When the aqueous oxidation of the Ge-Ge bond of GeH2(GeH3)-GeH3 (a cluster model of germanium) by ClO⁻ (3 further explicit waters, etchant at 1 mol/L, one-step oxidation) is calculated with B3LYP-D4/C-PCM (remark: this method missed its lab check; ωB97M-V's barriers for Ge and SiGe are far above those from measured etch rates), the Gibbs free energy rise ΔG (25 °C, between the two barrier-defining points of ωB97M-V) is 109.3 kJ/mol.
When the aqueous cleavage of the Si-O bond of Si(OH)3-OH by HO2⁻ (keeping its O-O bond) (3 further explicit waters, etchant at 1 mol/L, associative path) is calculated with B3LYP-D4/C-PCM (remark: this method missed its lab check), the Gibbs free energy rise ΔG (25 °C, between the two barrier-defining points of ωB97M-V) is 72.6 kJ/mol.